{"compound": "cubic nickel", "space_group": "Fm3̄m", "system": "(132) slab, miscut from (111), without reconstruction", "method": "r2SCAN+rVV10 on rescaled PBEsol geometries", "remark": "not checked against measurements", "work function [eV]": 4.5, "expt.": "Ni (fcc, Fm-3m): work function = 5 eV (photoelectric)"}
{"compound": "Ruddlesden-Popper Sr₄Ti₃O₁₀ supercell (2 f.u.) in which Ba replaces 4 of the Sr atoms", "system": "lowest arrangement found, stress-free, space group Fmm2, the ideal Ruddlesden-Popper cell's axes a ≤ b", "method": "PBEsol on r2SCAN+rVV10 geometries", "remark": "not checked against measurements", "mean Born effective charge of Sr along a [e]": 2.36, "mean Born effective charge of Sr along b [e]": 2.36, "mean Born effective charge of Sr along c [e]": 3.15, "mean Born effective charge of Ba along a [e]": 2.82, "mean Born effective charge of Ba along b [e]": 2.82, "mean Born effective charge of Ba along c [e]": 2.39}
{"compound": "dissociation of Sc(OAc)₃⁺ in its rearranged form to Sc(OAc)₂⁺ + OAc in the gas phase", "method": "ωB97M-V//ωB97X-D3(BJ)", "remark": "not checked against measurements", "dissociation energy at 0 K [eV]": 1.73}
{"compound": "amorphous 10:1:1 indium-gallium-zinc oxide", "system": "O atom (bonded to 4 In; 3.25 Å from the defect) at an O vacancy with one H 3.1 Å away (charge -1; as H on metal; the missing O was bonded to 4 In; the metals nearest to the vacant site are In at 1.7 Å, In at 1.9 Å, In at 2.2 Å, In at 3.1 Å and In at 3.7 Å)", "method": "HSE06 on r2SCAN geometries", "remark": "such values missed their lab check; a learned potential made the glass; it may ionize in a larger cell; metals trap two of the electrons, and in HSE06 such forms are almost never as stable as charge +1", "quadrupole coupling C_Q of ¹⁷O [MHz]": -2.07}